[SCAN] RuNb₄ (No. 166): D(E) averaged from about 0.4 eV below to about 0.4 eV above EF = 0.647 states/eV per atom
[HSE06 hybrid DFT] ZrRuFePb (F-43m): G_VRH = 106.2 GPa, Young's modulus (Voigt–Reuss–Hill average) = 267.5 GPa, elastic stiffness constant C11 = 312.2 GPa, elastic stiffness constant C12 = 121.4 GPa, elastic stiffness constant C44 = 114.1 GPa, Hill-averaged Poisson ratio = 0.259
[r2SCAN meta-GGA] MgGeAsP (No. 24): hole effective mass (harmonic mean over directions) = 0.258 m0, G_VRH = 32.40 GPa, Young's modulus (Voigt–Reuss–Hill average) = 83.52 GPa, highest Γ-point phonon frequency of the simulation cell = 367.1 1/cm, mixing enthalpy with respect to I-42d MgGeP₂ and I-42d MgGeAs₂ = 4.712 meV/atom, Hill-averaged Poisson ratio = 0.289
[HISS] ordered CuIn₀.₅Al₀.₅S₂ (No. 121), -1.5% uniaxial deformation along [001]: computed lowest direct band-gap energy E_dir = 2.416 eV, strain energy Es = 0.789 meV/atom, uniaxial normal stress (compression negative) = -0.844 GPa
[DFT-LDA] ordered Mg₀.₂₅Hg₀.₇₅Se₀.₂₅Te₀.₇₅ (No. 160): formation enthalpy = -0.31 eV atom⁻¹
[DFT (PBEsol)] cobalt diselenide (No. 58), lattice fixed to that of CoTe₂: total magnetic moment per atom = 0.29 μB/atom
[HSE06+BSE] Zn4SeS3Br4 (P1): lowest direct exciton binding energy = 0.767 eV
[HSE06 hybrid DFT] Pt₅Cr (No. 189) (remark: not the ground state): computed VBM–CBM gap = 0.00 eV
[OFR2] Al₆PAs₅ (No. 21): hole effective mass (harmonic mean over directions) = 0.275 m0
[DFT (PBEsol)] HgCd₆Te₇ (No. 160): lowest q = 0 optical phonon frequency ν_opt (minus sign if imaginary) = 15.08 1/cm, κl,avg (300 K) = 2.606 W m-1 K-1, lattice thermal conductivity perpendicular to the c axis at 300 K = 2.741 W m-1 K-1, κph ∥ c at 300 K = 2.337 W m-1 K-1, average κL at 300 K (isotopically pure) = 2.630 W m-1 K-1
[PET-MAD-S 1.6 (machine-learned potential)] YLaMg (No. 107), sheared by +3.38% between the [110] and [001] axes: lowest q = 0 optical phonon frequency ν_opt (minus sign if imaginary) = 46.73 1/cm
[HSE03] Nb₂HfSnS₈ (No. 10): computed VBM–CBM gap = 0.00 eV
[PET-OMat-S (machine-learned potential)] InAu₂Y₃ (No. 123): G_VRH = 30.76 GPa, Young's modulus (Voigt–Reuss–Hill average) = 80.63 GPa, elastic stiffness constant C11 = 104.1 GPa, elastic stiffness constant C12 = 58.17 GPa, elastic stiffness constant C13 = 52.56 GPa, elastic stiffness constant C33 = 103.7 GPa
[DFT (PBEsol)] HfBaP₂O₈ (No. 164): elastic stiffness constant C33 = 84.26 GPa, elastic stiffness constant C44 = 44.95 GPa, Hill-averaged Poisson ratio = 0.249, polycrystalline longitudinal sound velocity = 5.259 km s⁻¹, S-wave velocity of the polycrystalline material = 3.042 km s⁻¹, ΘD (elastic) = 409.6 K
[r2SCAN meta-GGA] Zn₃SSe₂ (No. 44): density ρ = 4.941 g/cm^3, average nearest-neighbour interatomic distance = 2.375 angstrom, cell parameter a = 3.941 angstrom, cell parameter along the b axis = 11.82 angstrom, c lattice constant = 5.569 angstrom, avg. NN distance at the Zn site (4 neighbors) = 2.414 angstrom
[HSE06 hybrid DFT] SrGeSb₂O₈ (No. 12): formation enthalpy = -1.60 eV atom⁻¹
[HSE06 hybrid DFT] AlZrC (No. 129) (remark: doubtful: it includes the strain energy of another functional's geometry): formation enthalpy = -0.63 eV atom⁻¹
[GFN1-xTB (tight binding)] titanium(II) sulfide (No. 187), sheared by +1.5% between the [1-100] and [0001] axes: D(E) averaged from about 0.2 eV below to about 0.2 eV above EF = 2.173 states/eV per atom, average electron speed at the Fermi level = 0.590 10⁵ m/s, strain energy Es = 0.579 meV/atom, shearing stress (τ) = 0.705 GPa
[PET-OMat-S (machine-learned potential)] Ag₈ScZr (No. 83): S-wave velocity of the polycrystalline material = 1.947 km s⁻¹, ΘD (elastic) = 247.2 K
[BEEF-vdW] La2TaNb3Ru6 (I4mm): V/N = 18.3 A^3/atom
[HSE06 hybrid DFT] MoTa₅ (No. 164): bulk modulus = 213 GPa
[DFT-LDA] Pd₂In₂AuSb (No. 166): formation enthalpy = -0.36 eV atom⁻¹
[PBEsol+DMFT] LaRhAl4Si2 (P4/mmm): highest long-lived on-site d-electron moment in the paramagnetic (PM) phase = 0.026 Bohr magnetons, largest instantaneous d-shell magnetic moment = 1.078 Bohr magnetons, quasiparticle mass enhancement = 1.003
[PBEsol+SOC] ZrNbAl6 (C2/m): D(E) averaged from about 0.2 eV below to about 0.2 eV above EF = 0.291 states/eV per atom
[HSE06 hybrid DFT] RuInAs (No. 189), lattice fixed to that of MgRuAs: D(E) averaged from about 0.2 eV below to about 0.2 eV above EF = 0.366 states/eV per atom
[optB86b-vdW] TaPt5 (C2/m): D(E) averaged from about 0.2 eV below to about 0.2 eV above EF = 0.672 states/eV per atom
[HISS] MgCd₅S₄Te₂ (No. 156): computed VBM–CBM gap = 1.11 eV
[DFT-LDA] rhombohedral molybdenum(IV) sulfide, +2% uniaxial deformation along [1-100]: lowest q = 0 optical phonon frequency ν_opt (minus sign if imaginary) = 291.2 1/cm
[r2SCAN meta-GGA] PdNiFe₂ (No. 65), lattice fixed to that of Fe₂PtPd (remark: without LO-TO splitting): top zone-centre optical mode = 244 1/cm
[HSE06 hybrid DFT] ScSrSb (No. 139): V/N = 30.3 A^3/atom
[DFT (PBEsol)] TlLi₃ (No. 225), 3 GPa: lowest q = 0 optical phonon frequency ν_opt (minus sign if imaginary) = 216.5 1/cm
[HSE06 hybrid DFT] CuCo₃MnZr (No. 160) (remark: doubtful): V/N = 14.2 A^3/atom